{"formula": "H transfer from adsorbed H2O to adsorbed acac, giving Hacac* + OH*, on Ru(0001)", "case": "Hacac: acetylacetone (enol), acac: acetylacetonate", "xc": "RPBE//rev-vdW-DF2", "remark": "not checked against measurements", "reaction energy (each species adsorbed separately) [eV]": 0.20}
{"formula": "the reaction Al(CH3)2Br* → Al(CH3)2* + Br* on Mo(111)", "xc": "rev-vdW-DF2", "remark": "this method puts whole depositions too far uphill", "reaction energy (each species adsorbed separately) [eV]": -0.26}